Computed values

| Compound | Symmetry | Method | Result |
|---|---|---|---|
| calcium magnesium silicide | No. 62 | r2SCAN+rVV10 | mass density 2.26 g/cm³; cohesive energy E_c 3.46 eV atom⁻¹ |
| LiCo2P2 | I4/mmm | r2SCAN meta-GGA | mass density 5.06 g/cm³; energy above the lowest-energy combination of other phases -21 meV atom⁻¹; cohesive energy E_c 4.18 eV atom⁻¹; DOS at E_F 0.43 per eV per atom |
| LiPdAlSi | No. 216 | DFT (PBE) | mass density 5.01 g/cm³; energy above the lowest-energy combination of other phases 117 meV atom⁻¹; cohesive energy E_c 3.76 eV atom⁻¹; DOS at E_F 0.24 per eV per atom |
| CsAgMgTe2 | No. 119 | r2SCAN+rVV10 | mass density 5.26 g/cm³; cohesive energy E_c 3.10 eV atom⁻¹ |
| Li2Zn2In3P5 | No. 119 | r2SCAN+rVV10 | mass density 4.37 g/cm³; cohesive energy E_c 3.15 eV atom⁻¹ |
| KNa2B3O6 | No. 15 | r2SCAN meta-GGA | mass density 2.47 g/cm³; energy above the lowest-energy combination of other phases 17 meV atom⁻¹; cohesive energy E_c 5.65 eV atom⁻¹ |
| KAu3S2 | No. 164 | r2SCAN+rVV10 | mass density 7.55 g/cm³; energy above the lowest-energy combination of other phases 27 meV atom⁻¹; cohesive energy E_c 3.52 eV atom⁻¹ |
| Ta2CSe2 | No. 166 | optB86b-vdW | mass density 10.21 g/cm³; energy above the lowest-energy combination of other phases 46 meV atom⁻¹; DOS at E_F 0.14 per eV per atom |
| SrGa2Br5Cl | No. 19 | r2SCAN+rVV10 | mass density 4.14 g/cm³; energy above the lowest-energy combination of other phases 5 meV atom⁻¹; cohesive energy E_c 3.32 eV atom⁻¹ |
| CsScH4 | P4/mmm | r2SCAN+rVV10 | mass density 2.92 g/cm³; energy above the lowest-energy combination of other phases 149 meV atom⁻¹; cohesive energy E_c 2.76 eV atom⁻¹ |
| RbAlSi2O6 | No. 4 | r2SCAN meta-GGA | mass density 2.83 g/cm³; energy above the lowest-energy combination of other phases 49 meV atom⁻¹; cohesive energy E_c 6.07 eV atom⁻¹ |
| TlZrS2 | No. 194 | r2SCAN meta-GGA | mass density 6.18 g/cm³; energy above the lowest-energy combination of other phases 27 meV atom⁻¹; cohesive energy E_c 4.78 eV atom⁻¹; DOS at E_F 0.52 per eV per atom |